DFT results

crystal  case  method  remark  isotropic ¹¹⁵In hyperfine coupling [MHz]  principal ¹¹⁵In hyperfine value (smallest in size) [MHz]  principal ¹¹⁵In hyperfine value (middle in size) [MHz]  principal ¹¹⁵In hyperfine value (largest in size) [MHz]
InGaZnO₄ in a low-density amorphous state at 5.24 g/cm³  In atom (neighbours O at 2.10, 2.21, 2.27, 2.27, 2.27 and 2.43 Å; H at 2.31 Å; nearest metal Zn at 3.01 Å; 2.31 Å from the defect) at an O vacancy with one H 4.1 Å away (charge 0; as H on metal; the missing O was bonded to 2 In and 1 Zn; the metals nearest to the vacant site are In at 1.8 Å, In at 1.9 Å, Zn at 2.2 Å, Zn at 2.5 Å and In at 3.5 Å)  DFT-r2SCAN  not checked against measurements; a learned potential made the glass; this method's Ga and In couplings were 30 to 70% too small in two measured radicals; the isotropic part lacks core polarization; this form is never the stable one in HSE06  173  170  170  179